crystal	space group	experiment	theory	result
monoclinic Sc5O2 (scandium oxide)	No. 12	-	r2SCAN meta-GGA	ρ_calc 3.63 g cm⁻³; energy relative to competing phases 30 meV/atom; E_coh 5.49 eV atom⁻¹; N(EF) 0.66 per eV per atom
monoclinic Ag2HgSnTe3S	No. 8	-	r2SCAN meta-GGA	ρ_calc 6.29 g cm⁻³; energy relative to competing phases 27 meV/atom; E_coh 2.59 eV atom⁻¹
orthorhombic Y3GaS6 (yttrium gallium sulfide)	No. 36	-	r2SCAN meta-GGA	ρ_calc 3.83 g cm⁻³; energy relative to competing phases -7 meV/atom; E_coh 5.30 eV atom⁻¹
monoclinic Mg2GaSbN4	No. 7	-	r2SCAN meta-GGA	ρ_calc 4.77 g cm⁻³; E_coh 4.06 eV atom⁻¹
cubic double perovskite Sr2AlSbO6	-	-	r²SCAN+rVV10	ρ_calc 5.99 g cm⁻³; energy relative to competing phases -53 meV/atom; E_coh 5.62 eV atom⁻¹
rhombohedral NdZnPO	No. 166	-	r2SCAN meta-GGA	ρ_calc 5.99 g cm⁻³; energy relative to competing phases -94 meV/atom
double perovskite Ba2DySbO6	-	density = 7.259 g/cm³ (cubic)	r2SCAN meta-GGA	ρ_calc 7.25 g cm⁻³; energy relative to competing phases -111 meV/atom
orthorhombic intermetallic GdAuZn2	No. 63	-	r2SCAN meta-GGA	ρ_calc 10.57 g cm⁻³; energy relative to competing phases 10 meV/atom; E_coh 3.16 eV atom⁻¹; N(EF) 0.64 per eV per atom
monoclinic Tm2MgTiO6 (thulium magnesium titanium oxide)	No. 14	-	r2SCAN meta-GGA	ρ_calc 7.68 g cm⁻³; energy relative to competing phases -2 meV/atom
orthorhombic Ta3S2 (tantalum sulfide)	No. 39	-	r2SCAN meta-GGA	ρ_calc 11.00 g cm⁻³; energy relative to competing phases -46 meV/atom; E_coh 6.84 eV atom⁻¹; N(EF) 0.07 per eV per atom
orthorhombic Ho8Cr7MoO32 (holmium chromium molybdenum oxide)	No. 23	-	r2SCAN meta-GGA	ρ_calc 6.05 g cm⁻³; energy relative to competing phases 10 meV/atom
cubic CuCdSb (copper cadmium antimonide)	No. 216	-	r2SCAN meta-GGA	ρ_calc 7.87 g cm⁻³; energy relative to competing phases 37 meV/atom; E_coh 2.54 eV atom⁻¹; N(EF) 0.28 per eV per atom